Simulation summary

crystal & space group & case & method & remark & result \\
\hline
reaction Mo(CH2CHCH2)Cp(CO)2* + H* → MoCp(CO)2* + CH3CHCH2* on Mo(321) & - & - & harmonic transition-state theory on rev-vdW-DF2 & this method missed its lab check on barriers; the saddle is only one stage's, and another may be higher; the barrier may be far too high, as the path may not begin at the reactant's lowest pose; DFT didn't follow the whole path & common logarithm of the rate constant of the back reaction in s⁻¹ per site, at 300 °C and unit coverages -1.2 \\
the reactant complex of the gas-phase oxidative addition Ni(CO)3 + H2S → NiH(SH)(CO)3 & - & singlet & PW6B95-D3(BJ)//ωB97X-D3(BJ) & not checked against measurements & enthalpy minus the summed enthalpies of the isolated reactants, all at 298 K -37.2 kJ mol⁻¹ \\
BN & F-43m & Br migration by the interstitial mechanism, path: the lowest for long-range travel, charge -1 & r2SCAN & a rival form or path lies close; it may have changed its form; not checked against measurements & lowest migration barrier over all orientations under -2% biaxial strain in the (001) plane 4.505 eV; diffusion barrier for the most favourable orientation under uniaxial [110] loading, strain -1% 4.287 eV \\
adsorbate-free Nb(110) surface & - & ordered monolayer of the carboxylic acid C5H10O2 (R-COOH → RCOO* + ½ H2, R = butyl), surface density 4.34 molecules per nm², 1 in each cell & r2SCAN+rVV10 on rev-vdW-DF2 geometries & this kind of calculation missed its lab check; such changes were mostly too negative; a carboxylate has bent over, and binds through its carbon too & ΔWF upon coating -1.36 eV \\